Computed values

formula, symmetry, functional, remark, mixing energy relative to Zn2HfO4 and Cd2HfO4 in the Cmmm structure [meV per atom]
ZnCdHfO4, Amm2, HSE06 hybrid DFT, doubtful: it includes the strain energy of another functional's geometry, 37.36